With DFT-LDA, we obtain for IrRh2Sn (I4/mmm, tetragonal) (+3.6% uniaxial strain along [001], other dimensions held) a DOS near EF (about ±0.2 eV) of 1.255 states/eV per atom and a mean carrier speed at the Fermi energy of 2.116 10⁵ m/s.
With GGA-PBEsol, we obtain for PtPdNi2Si4 (Pm, monoclinic) (+2.4% biaxial strain in the (010) plane) a DOS near EF (about ±0.2 eV) of 0.303 states/eV per atom and an average of the two in-plane principal stresses (tension taken as positive) of 4.179 GPa.
With DFT-LDA, we obtain for V3Sb2Se3 (P-62m) (+1.2% uniaxial strain along [0001]) a DOS near EF (about ±0.2 eV) of 0.810 states/eV per atom, a spin polarization near the Fermi level of 54.60 % and a largest local spin magnetic moment μ_spin of 1.442 Bohr magnetons.
Calculations on MnVN2Br2 (P-6m2) (+1.5% biaxial strain in the (0001) plane, other dimensions held) with r²SCAN yield a DOS near EF (about ±0.2 eV) of 0.360 states/eV per atom, a spin polarization near the Fermi level of 81.54 % and a largest local spin magnetic moment μ_spin of 4.398 Bohr magnetons.
With optB88-vdW, we obtain for HgS (P3121) (at 4 GPa) a DOS near EF (about ±0.2 eV) of 0.433 states/eV per atom.
With PBEsol+D3, we obtain for LaInN2 (P4/mmm, tetragonal) (at 3 GPa) a DOS near EF (about ±0.2 eV) of 0.313 states/eV per atom and a mean carrier speed at the Fermi energy of 3.149 10⁵ m/s.
With GGA-PBE, we obtain for Sn (R-3, rhombohedral) a DOS near EF (about ±0.2 eV) of 0.218 states/eV per atom and a total-energy difference E − E_P63/mmc of 67.98 meV per atom.
With r2SCAN+rVV10, we obtain for mitrofanovite Pt3Te4 (R-3m, rhombohedral) (+1% biaxial strain in the (0001) plane) a DOS near EF (about ±0.2 eV) of 0.311 states/eV per atom, an elastic strain energy of 2.591 meV per atom and an average of the two in-plane principal stresses (tension taken as positive) of 1.777 GPa.
With PW91, we obtain for ScNbSi2 (Pmc21) (-1% biaxial strain in the (001) plane) a DOS near EF (about ±0.2 eV) of 0.267 states/eV per atom.
Calculations on GeSi3C6 (R3m, rhombohedral) with GFN1-xTB (tight binding) yield a DOS near EF (about ±0.2 eV) of 0.162 states/eV per atom.
Calculations on PdNi3SiGe3 (Pm, monoclinic) with GGA-PBE yield a DOS near EF (about ±0.2 eV) of 0.333 states/eV per atom.
Calculations on Ga2Se2Te (R-3m, rhombohedral) with DFT-LDA yield a DOS near EF (about ±0.2 eV) of 0.320 states/eV per atom, a VRH shear modulus G of 18.29 GPa, a Young's modulus (Voigt–Reuss–Hill average) of 48.05 GPa, an elastic stiffness coefficient c11 of 113.8 GPa, an elastic stiffness coefficient c12 of 46.39 GPa and an elastic stiffness coefficient c13 of 26.68 GPa.
With r2SCAN+rVV10, we obtain for rock-salt YSe (Fm-3m, cubic) (-3% biaxial strain in the (001) plane, other dimensions held) a DOS near EF (about ±0.2 eV) of 0.444 states/eV per atom, a mean carrier speed at the Fermi energy of 9.090 10⁵ m/s, an elastic strain energy of 35.10 meV per atom and an average of the two in-plane principal stresses (tension taken as positive) of -8.665 GPa.
With GGA-PBEsol, we obtain for Bi3InN4 (Pmmm, orthorhombic) a DOS near EF (about ±0.2 eV) of 0.099 states/eV per atom.
With GGA-PBEsol, we obtain for RuFe (Cmmm, orthorhombic) a DOS near EF (about ±0.2 eV) of 1.279 states/eV per atom, a mean carrier speed at the Fermi energy of 3.576 10⁵ m/s, a spin polarization near the Fermi level of 6.72 % and a largest local spin magnetic moment μ_spin of 2.747 Bohr magnetons.
Calculations on HfSn2 (P6222, hexagonal) (+1.2% biaxial strain in the (0001) plane) with r²SCAN yield a DOS near EF (about ±0.2 eV) of 0.393 states/eV per atom and an average of the two in-plane principal stresses (tension taken as positive) of 2.571 GPa.